Computed values

PBEsol gives Ta$_{4}$GaTe$_{4}$S$_{4}$ [F$\bar{4}$3m, No. 216] a V/N of 24.1 Å^3/atom.